First-principles data

DFT (PBEsol) gives a neutral vacancy on the Zr sublattice in ordered Hf0.5Zr0.5GeS (space group P4mm, tetragonal) (cell size N_atoms = 24) a density of states within about 0.4 eV of the Fermi energy of 0.222 states/eV per atom.
SCAN gives ordered TiTe0.25S0.75 (space group P-6m2, hexagonal) a density of states within about 0.4 eV of the Fermi energy of 0.665 states/eV per atom.